First-principles data

crystal; symmetry; system; method; remark; binding energy (positive if they attract) [eV]
copper (Cu); Fm-3m; substitutional Si-S pair (both on Cu sites), 108-site supercell, 3.09 Å apart, on lattice sites 2.53 Å apart, sharing no host neighbours; PBEsol on rescaled r2SCAN geometries; the same calculation in r2SCAN missed its lab check on indium's pairs in Cu and Ag; -0.106
aluminum (Al); Fm-3m; pair of substitutional molybdenum (replacing aluminum) and interstitial nitrogen atoms, 108-site cell, d_pair = 3.50 Å, 2 host neighbors in common, CN(N–Al) = 4; RPBE on rescaled r2SCAN geometries; "not checked against measurements; takes r2SCAN's k-mesh correction, which is too large for this functional; the interaction reaches far, so further shells and periodic images may matter; may not be converged with the k-mesh"; -0.062